Task: estimate the r2SCAN result for a Sb$_{Sn}$ center (site 1 of 3) in HfSn$_3$O$_8$ (Cm) (sublattice concentration 1/9).
Answer: a-axis lattice constant 15.25 Å, lattice parameter b 3.212 Å, lattice constant c 10.69 Å, avg. dopant–NN distance (6 neighbors) 2.044 Å and lattice volume change on a per-atom basis 1.272 %